formula & symmetry & system & functional & result \\
\hline
Mg$_{2}$InPN$_{4}$ & Pmn2$_{1}$ & p-type conduction & HSE06 with spin–orbit coupling & S (900 K, doping 1e+18 cm⁻³) 782 μV/K; S (900 K, doping 1e+19 cm⁻³) 584 μV/K; S (900 K, doping 1e+20 cm⁻³) 386 μV/K; S (900 K, doping 1e+21 cm⁻³) 194 μV/K \\
RbVO(PO$_{4}$) & P2$_{1}$2$_{1}$2$_{1}$ & - & r²SCAN+U and HSE06 & position of the strongest infrared absorption band 1038 cm⁻¹; intensity of the strongest IR band 946 km/mol; infrared intensity sum 4834 km/mol; highest polar LO phonon frequency 1172 cm⁻¹ \\
pseudobrookite Fe$_{2}$TiO$_{5}$ & - & for T = 600 K & r²SCAN+U & 50% quantile of the κ$_{L}$-weighted phonon frequency distribution for a 100 nm grain size 92 cm⁻¹; 90% quantile of the κ$_{L}$-weighted phonon frequency distribution for a 100 nm grain size 315 cm⁻¹ \\
Heusler LiNi$_{2}$Sn & - & - & r2SCAN & plasma frequency 6.5 eV; root-mean-square Fermi velocity 0.61 ×10⁶ m/s; DOS at E$_{F}$ summed over both spin channels 0.57 per eV per atom; total e–ph coupling constant 0.36; electron-phonon coupling parameter for transport 0.39; phonon energy ħω where cumulative λ$_{tr}$(ω) reaches λ$_{tr}$/2 9.6 meV \\
Zn$_{2}$NI & Pnma & for T = 300 K & r2SCAN & frequency ω at which the normalized cumulative κ$_{L}$ reaches 50% 206 cm⁻¹; frequency ω at which the normalized cumulative κ$_{L}$ reaches 90% 300 cm⁻¹ \\
cryolite-type Na$_{3}$FeF$_{6}$ & - & - & r²SCAN+U & average second-order on-site IFC of Na atoms 58 N/m; average second-order on-site IFC of Fe atoms 359 N/m; average second-order on-site IFC of F atoms 105 N/m \\
Ba2SnO2Se2 & I4/mmm & - & r2SCAN & square root of the per-axis mean-square displacement (MSD) of Ba at 298 K 0.095 Å; square root of the per-axis mean-square displacement (MSD) of Sn at 298 K 0.077 Å; square root of the per-axis mean-square displacement (MSD) of O at 298 K 0.105 Å; square root of the per-axis mean-square displacement (MSD) of Se at 298 K 0.093 Å \\
zircon-type TbAsO$_{4}$ & - & - & HSE06 & high-frequency dielectric constant 3.22; index of refraction 1.79; optical birefringence 0.110; sub-gap reflectivity R 0.081; electronic part of the polarisability (α$_{el}$) 8.05 Å³ per formula unit \\
SrAl$_{2}$ & Imma & - & r2SCAN & plasma frequency 2.4 eV; root-mean-square Fermi velocity 0.59 ×10⁶ m/s; ħω_ln 20 meV; λ-weighted rms phonon frequency √⟨ω²⟩ 24 meV; product λ⟨ω²⟩ of electron-phonon coupling strength and mean-square phonon energy 84 meV²; phonon energy ħω where cumulative λ(ω) reaches λ/2 23 meV \\
CaZn(TeO$_{3}$)$_{2}$ & C2/c & - & r²SCAN+rVV10 & vibrational Helmholtz energy A$_{vib}$ at 50 K 59 meV/atom; vibrational Helmholtz energy A$_{vib}$ at 100 K 56 meV/atom; vibrational Helmholtz energy A$_{vib}$ at 200 K 42 meV/atom; vibrational Helmholtz energy A$_{vib}$ at 298 K 20 meV/atom; vibrational Helmholtz energy A$_{vib}$ at 600 K -84 meV/atom; vibrational Helmholtz energy A$_{vib}$ at 1000 K -279 meV/atom \\
Na$_{2}$Mn$_{2}$O$_{3}$ & P4$_{3}$2$_{1}$2 & - & r²SCAN+U and HSE06 & maximum longitudinal piezoelectric stress coefficient 0.00 C m⁻²; highest longitudinal piezoelectric charge constant d 0.0 pC/N; max. shear d coefficient 0.4 pC/N; abs(d$_{h}$) 0.0 pC/N; largest longitudinal piezoelectric voltage constant 0.0 mV m/N; square of the maximum thickness-mode electromechanical coupling factor 0.0 % \\
Sc$_{3}$MgC & Pm-3m & - & r2SCAN & scandium phonon band centre 197 cm⁻¹; magnesium phonon band centre 212 cm⁻¹; carbon phonon band centre 419 cm⁻¹ \\